Li<sub>4</sub>Ge [P2<sub>1</sub>3] by hybrid DFT (HSE06) → calculated band gap 0.44 eV